Within MACE-MPA-0 (machine-learned potential), PdNiGe [P3m1] is found to have a cell volume per atom of 14 Å³ per atom.